Compound & Functional & Interface energy [J/m²] \\
\hline
AuAl2 on CdTe(001) & r²SCAN & 1.00 \\
cadmium telluride (001)/α-FeSi$_2$ interface & r²SCAN & 1.88 \\
zinc sulfide (110)/nickel germanide interface & r²SCAN & 1.38 \\
AlGaSb$_2$(110)/tungsten interface & r²SCAN & 1.55 \\
germanium(100)/strontium interface & r²SCAN & -1.69 \\
AlGaAs$_2$(001)/osmium interface & r²SCAN & 1.95 \\
Cd$_2$SeTe(110)/lutetium interface & r²SCAN & -2.75 \\
boron arsenide (110)/copper interface & r²SCAN & 1.46 \\
Pb on ZnS(001) & r²SCAN & 0.492 \\
silicon(100)/titanium monosilicide interface, with interfacial Ge & r²SCAN & 1.54 \\
InAlP$_2$(001)/calcium monosilicide interface & r²SCAN & -0.430 \\
SrGe on Si(111) & r²SCAN & 0.301 \\
zinc sulfide (110)/platinum interface & r²SCAN & 1.00 \\
Sr on GaP(110) & r²SCAN & -1.52 \\
La on AlSb(110) & r²SCAN & -2.87 \\
zinc telluride (110)/barium interface & r²SCAN & -3.04 \\